First-principles data

[LAK on r2SCAN geometries] amorphous Ga-Zn mixed oxide with a molar Ga-to-Zn ratio of 1:2, H atom (neighbours Zn at 1.64 Å (which has 2 O), Zn at 1.82 Å (3 O); nearest O at 2.62 and 2.69 Å) at an O vacancy holding one H (charge 0; as H on metal; the missing O was bonded to 4 Zn; nearest metals Zn at 1.5 Å, Zn at 1.6 Å, Zn at 1.8 Å, Zn at 2.4 Å and Zn at 3.5 Å) (remark: a learned potential made the glass; this form is never the stable one in HSE06): spin-up minus spin-down s-electron count in the atomic PAW sphere = 0.068 electrons
[DFT-HSE06] C substituting for O, with H added, near the a-SiO2/a-InGaZnO4 interface, 4.0 Å into the amorphous InGaZnO4 from interface 1 (remark: one site in one model; includes a wider rearrangement of the stack; an unsure charge correction; the passivant doesn't stay bonded at the defect; its depth differs with its charge; not checked against measurements): hydrogen binding energy (positive when bound, relative to the free atom) for a charge-conserving reaction at q = +6 = 1.31 eV, hydrogen binding energy (positive when bound, relative to the free atom) for a charge-conserving reaction at q = +5 = 5.25 eV, binding energy with respect to atomic H (positive = exothermic binding) at E_F = E_C of amorphous InGaZnO4 = 3.10 eV
[r2SCAN with a full core hole] amorphous InGaZnO_x (In/Ga/Zn molar ratio 3/2/1), O atom (neighbours Ga at 1.88 Å (which has 6 O), Ga at 1.92 Å (5 O), Zn at 1.94 Å (4 O), Zn at 2.37 Å (5 O)), defect-free, quenched sample 6, 1 eV broadening, energy scale calibrated to ZnO's measured peak (remark: not checked against measurements; a learned potential made the glass): σ_peak (O K-edge absorption, 1st of 3 peaks) = 1.43 Mb, σ_abs at O K-edge peak 2 of 3 = 0.80 Mb, O K-edge XANES peak cross-section (peak 3 of 3) = 0.65 Mb
[PBEsol ΔSCF on r2SCAN+rVV10 geometries] hydroxylated anatase TiO2(001), with 4.7 terminal OH per nm², surface Ti atom (bonded to 5 O, and to Cl of the adsorbate; 1.6 Å below the adsorbate-free surface's top heavy atom) beside intact adsorbed MoO2Cl2, coverage 0.78 per nm² (remark: its lab check passed, but had no case like this; the real surface's full reconstruction is left out; its calibration, in a metal, may not carry over; less sure for a transition metal in a compound): BE(Ti 2p3/2) relative to E_vac of the surface prior to adsorption (single-line experimental calibration) = 462.98 eV
[LAK on r2SCAN geometries] amorphous In-Zn oxide (In:Zn = 1:1), Zn atom (bonded to 4 O; 2.94 Å from the defect) at interstitial H (charge -1; as H on metal; nearest metals In at 1.8 Å, In at 2.7 Å, Zn at 2.9 Å, In at 2.9 Å and Zn at 3.5 Å) (remark: such values missed their lab check; a learned potential made the glass; the structure isn't a minimum in HSE06; usually not the lowest form at this charge): ⁶⁷Zn quadrupole coupling C_Q (eQV_zz/h) = 24.4 MHz
[RPBE-D3//r2SCAN+rVV10] AlMeCl2 adsorbed on Si(111), with one H on each top Si atom, coverage 0.87 per nm², intact (remark: not checked against measurements; counts from the monomer, though the vapour can be largely dimers): adsorption energy, defined as E(adsorbate/surface) − E(surface) − E(free adsorbate) = -0.52 eV
[r2SCAN with HSE06 band edges] Ga7AlAs8 (space group F-43m), interstitial Ag, an ordered alloy (remark: a lower state may be missing): most positive stable charge state = 1 e, lowest value of q among the stable charge states = 0.00 e
[transition-state theory with Eckart tunneling on r2SCAN-D4//ωB97X-D3(BJ)] gas-phase reaction between OsO4 and CH3OH yielding the addition product OsO3(CH3O)(OH) (remark: not checked against measurements; may be far slower at low pressure): log₁₀[k_∞(100 °C)/(cm³ molec⁻¹ s⁻¹)] = -24.7, log₁₀[k_∞(200 °C)/(cm³ molec⁻¹ s⁻¹)] = -22.4, log₁₀[k_∞(300 °C)/(cm³ molec⁻¹ s⁻¹)] = -20.8, log₁₀[k_∞(400 °C)/(cm³ molec⁻¹ s⁻¹)] = -19.7
[DFT-r2SCAN] substitutional Cu (on Co sites) at the Σ9 (221)[1-10] symmetric tilt grain boundary of cubic fluorite CoSi2, substituting on the most compressed Co site, one solute atom per 1.27 nm² (remark: not checked against measurements): solute segregation energy, referenced to a substitutional site in bulk CoSi2 (negative values favour segregation) = 0.22 eV
[r2SCAN+rVV10 with spin–orbit coupling] As on Se's site in free-standing monolayer 1T-SnSe2 (remark: the same atoms are lower as another defect; such values missed their lab check): transition level ε(1+/2+) measured from the VBM = -0.66 eV, transition level ε(1+/2+) measured down from the CBM = 1.74 eV, charge-state transition energy E(+2/+1) on the absolute vacuum scale = -6.96 eV, transition level ε(1-/1+) measured from the VBM = 0.58 eV, transition level ε(1-/1+) measured down from the CBM = 0.49 eV, charge-state transition energy E(+1/-1) on the absolute vacuum scale = -5.71 eV
[ωB97M-V/C-PCM//B3LYP-D4 with no outer waters] reaction [MoO4]²⁻ + C7H6O3 ⇌ [MoO3(C7H4O3)(H2O)]²⁻ in aqueous solution, ligand, in any protonation state: salicylate (remark: not checked against measurements, and ωB97M-V/SMD's mean absolute error on binding constants is 9.3 log units): log K_eq at 25 °C = 1.4
[r2SCAN with HSE06 band edges] orthorhombic Ta3N5, point defect Li_Ta, on the 4c site with 6 N neighbours at a mean 2.08 Å (remark: a charge may not be stable; a further charge may be stable): lowest value of q among the stable charge states = -4 e
[LDA on r2SCAN+rVV10 geometries] free-standing (111) slab of polar orthorhombic (Pca21) HfO2 with 6 cation layers, polar axis c, with 1 × (OH⁻ added on the positive face and H⁺ added on the negative face), doped with 2 Y for Hf and 1 O vacancy per 45 Å² cell, dopants in the middle layers (remark: not checked against measurements; sensitive to the arrangement of H; its sign can depend on which middle layer the dopants took): doping-induced change in the vacuum level difference (positive polar surface minus negative polar surface) = 0.04 eV
[r2SCAN with a full core hole] amorphous In-Zn mixed oxide with a molar In-to-Zn ratio of 1:3, O atom (neighbours Zn at 1.93 Å (which has 4 O), In at 2.07 Å (6 O), In at 2.12 Å (6 O)), defect-free, quenched sample 5, 1 eV broadening, energy scale calibrated to ZnO's measured peak (remark: such values missed their lab check; a learned potential made the glass): photon energy at which the O K-edge absorption cross section first reaches 0.25 Mb = 531.44 eV, centroid energy of the O K-edge absorption spectrum between 528 and 548 eV = 538.18 eV, energy position of peak 1 of 5 in the O K-edge X-ray absorption near-edge structure = 533.6 eV, hν at the 2nd of 5 O K-edge absorption maxima = 536.8 eV, oxygen K-edge NEXAFS peak position (3rd peak out of 5) = 539.5 eV, energy position of peak 4 of 5 in the O K-edge X-ray absorption near-edge structure = 541.8 eV
[DD-PBE0 on HSE06 geometries] rutile GeO2, point defect Zn_Ge, charge +1, spin 3/2, about C2h symmetry, nucleus: Zn with 6 O at 1.95 to 2.06 Å, part of the defect, 2.06 Å from the atom with the most spin: C_Q(⁶⁷Zn) = -19.7 MHz, Voronoi atomic spin population ρ = 0.169 electrons
[r2SCAN + harmonic transition-state theory] V_O near the SiO2/Si(001) interface, model 2, 1.4 Å into the Si from interface 1, total charge 0, reaction: Si-Si + HCl → Si-Cl + H-Si (remark: one path at one site in one model; may include a change elsewhere in the stack; only H's modes are counted; no tunnelling; not checked against measurements): forward kinetic isotope effect, k_H/k_D, at 125 °C = 2.9, forward kinetic isotope effect, k_H/k_D, at 400 °C = 2.1, H/D KIE for the reverse step at 125 °C = 2.6, H/D KIE for the reverse step at 400 °C = 1.8
[HSE06 on r2SCAN geometries] amorphous InGaZnO_x (In/Ga/Zn molar ratio 3/1/1), Ga atom (bonded to 4 O; to 5 O without the defect; 3.26 Å from the defect) at interstitial H (charge +1; as a hydroxyl; nearest metals Zn at 2.3 Å, Zn at 2.5 Å, In at 2.6 Å, In at 2.8 Å and In at 2.8 Å) (remark: such values missed their lab check; a learned potential made the glass; includes a lasting rearrangement of the glass): ⁷¹Ga NMR quadrupolar coupling parameter C_Q = -13.8 MHz
[DD-PBE0 on HSE06 geometries] monoclinic HfO2 (space group P2_1/c, monoclinic), C_O-Ta_Hf pair, charge 0, spin 1/2, on the O site with 4 Hf at a mean 2.20 Å, about C1 symmetry, nucleus: O with 4 Hf at 2.14 to 2.23 Å, 2.75 Å from the atom with the most spin (remark: this charge is never the stable one): ¹⁷O Fermi contact term = -5.17 MHz, electron–nuclear dipolar coupling constant T for ¹⁷O (A∥ = A_iso + 2T) = -3.17 MHz, electric quadrupole interaction constant eQV_zz/h of O-17 = -0.71 MHz, Voronoi atomic spin population ρ = 0.019 electrons
[DFT-HSE06] beta-Si3N4 (space group P63/m), Bi on Si's site, charge -2, spin 1/2, about Cs symmetry, nucleus: N with 2 Si at 1.67 Å and 1 Bi at 2.17 Å, 2.17 Å from the atom with the most spin: ¹⁴N HFC principal value A_ii (lowest in magnitude) = 1.07 MHz, ¹⁴N HFC principal value A_ii (second largest in magnitude) = -1.87 MHz, ¹⁴N hyperfine A-tensor eigenvalue with the largest absolute value = -3.10 MHz, core contribution to A_iso(¹⁴N) = -0.06 MHz
[rev-vdW-DF2] alpha-cristobalite SiO2 (101) surface carrying 4.9 × 10¹⁴ single silanols/cm², band of the O-H stretch of weakly hydrogen-bonded OH bonded to Si (2 modes per cell) at the reacting site after the step Al-O-H* + HfCl4 → Al-O-HfCl3* + HCl (earlier: AlMe3 monomer binds at O-H and loses Me as CH4, then H2O replaces the grafted group's Me with OH, releasing CH4 (twice)), 1.6 nm² cell (remark: such values missed their lab check in r2SCAN+rVV10; the product may have lower forms): harmonic vibrational frequency (intensity-weighted average) = 3606 cm^-1
[DFT-HSE06] nitrogen vacancy near the interface of (1-100)-oriented GaN with Si3N4, 6.3 Å into the GaN from interface 2, at a site bonded to 4 Ga (remark: one site in one model; this method missed its lab check): Fermi level position above the GaN VBM where the stable charge state changes between +1 and 0 = 3.02 eV, distance below the GaN CBM of the Fermi level at which charge states +1 and 0 have equal formation energy = 0.20 eV, defect level (+1/0) above E_V of a-Si3N4 = 2.06 eV, E_c − E(+1/0), amorphous Si3N4 = 2.39 eV, Fermi level position above the GaN VBM where the stable charge state changes between 0 and -1 = 3.11 eV, distance below the GaN CBM of the Fermi level at which charge states 0 and -1 have equal formation energy = 0.10 eV
[DFT-r2SCAN] IrSi (space group Pnma, orthorhombic), MnP-type structure, axes b < a < c, in tension along [010], other stresses relaxed: minimum phonon frequency over q-points commensurate with a small supercell at a tensile strain of 15% (excluding acoustic modes at Γ, imaginary given as negative) = 0.90 THz
[r2SCAN ΔSCF on r2SCAN+rVV10 geometries] (2×1)-reconstructed Ge(100) surface with each dimer atom capped by one Cl, surface Ge atom (bonded to Cl and 2 Ge, and to O of the adsorbate; 1.0 Å below the adsorbate-free surface's top heavy atom) beside reacted RuO4 (inserted into a surface bond), coverage 0.78 per nm² (remark: its lab check passed, but had no case like this; a 3p hole stands in for the 3d one; other products may be lower): BE(Ge 3d5/2) relative to E_vac of the surface prior to adsorption (single-line experimental calibration) = 35.80 eV, Ge 3d5/2 binding energy shift relative to the substrate peak = 0.56 eV, initial-state component of the Ge 3d5/2 binding energy shift with respect to the substrate line = 0.22 eV, final-state relaxation term in BE(Ge 3d5/2) − BE(substrate Ge 3d5/2) = 0.34 eV
[DFT-PBEsol] Ru(0001), with a quarter layer of O in hcp hollows (2×2), band of the antisymmetric C-H stretch of CH3 bonded to C (mixed with the antisymmetric C-H stretch of CH2 bonded to C and Zn; the lower in wavenumber of 2 such; 3 modes per cell) at the reacting site after the step ZnEt2 → ZnEt* + Et*, 1.0 nm² cell (remark: the product may have lower forms): mean bond length ⟨r⟩ of the stretching bonds = 1.104 angstrom
[r2SCAN ΔSCF on r2SCAN+rVV10 geometries] a-Al2O3 with OH coverage of 7.2 nm⁻², C atom (bonded to 2 C and Si) of intact adsorbed SiPh(OMe)3, coverage 0.45 per nm² (remark: its lab check passed, but had no case like this; one small patch, and a learned potential made the glass; the surface is metastable, as it has a lower form): BE(C 1s) relative to E_vac of the surface prior to adsorption (single-line experimental calibration) = 289.79 eV
[HSE06 on r2SCAN geometries] amorphous In-Zn oxide (In:Zn = 2:1), Zn atom (bonded to 5 O at 2.01 to 2.39 Å), defect-free, quenched sample 4 (remark: such values missed their lab check; a learned potential made the glass): ⁶⁷Zn quadrupole coupling C_Q (eQV_zz/h) = -10.5 MHz
[ωB97M-V/SMD//B3LYP-D4] aqueous Si(CH3)2(NH2)-NHSiH3 + H2F3⁻ reaction (Si–N cleavage, SiCN cluster model), 3 further explicit waters, etchant at 1 mol/L, associative path (remark: this method missed its lab check; in ωB97M-V/SMD it lies below a neighboring minimum, so is no barrier from that side): ΔG‡ of TS4 (Si–N bond scission) measured from the separated reactants at 25 °C = -24.3 kJ/mol
[DFT-r2SCAN] amorphous Ga-Zn mixed oxide with a molar Ga-to-Zn ratio of 5:1, O atom (bonded to 3 Ga; 2.62 Å from the defect) (the higher in shift of 2 such) at interstitial H (charge -1; as H on metal; nearest metals Ga at 1.6 Å, Ga at 2.6 Å, Ga at 2.7 Å, Ga at 2.8 Å and Zn at 2.9 Å) (remark: not checked against measurements; a learned potential made the glass; usually not the lowest form at this charge; without the cell's charged background, about 0.2 eV higher per unit of positive charge; with the core hole its sign may differ): initial-state ΔBE(O 1s) vs. the O mean in the defect-free film = 0.54 eV, initial-state O 1s core-level shift (CLS) from the same atom's binding energy in the pristine structure = 0.61 eV
[optB88-vdW//rev-vdW-DF2] IrO(CH2CHCHCH2)* → Ir(CH2CHCHCH2)* + O* on Ir(100) (remark: this method puts whole depositions too far uphill): surface reaction energy ΔE, each adsorbate in its own cell = -0.19 eV
[rev-vdW-DF2 on r2SCAN+rVV10 geometries] glassy LaAlO3, one He atom (remark: not checked against measurements; a learned potential made the glass; in some cells the top is approximate, as no saddle converged, or a lower site may be missing): median percolation barrier for diffusion through 5 glass cells, each measured from its deepest site = 0.95 eV
[DFT-HSE06] interstitial O near the SiO2/Si0.5Ge0.5(001) interface, with the Si0.5Ge0.5 strained to Si, 3.7 Å into the amorphous SiO2 from interface 2, bonded to 1 O + 1 Si at charge 0, bonded to 2 Si at charge -2 (remark: one site in one model; one charge is only metastable; its depth differs with its charge; this method missed its lab check; includes rebonding): ΔQ between the relaxed geometries of charge states 0 and -1 = 15.3 amu^½ Å
[CCSD(T)//ωB97X-D3(BJ)] protonolysis reaction Ti(CH3O)Cl3(g) + CH3OH(g) → Ti(CH3O)2Cl2(g) + HCl(g) (remark: the same calculation in ωB97M-V missed its lab check on transition metals' reaction enthalpies): ΔH_r(T = 298 K) = -2.1 kJ/mol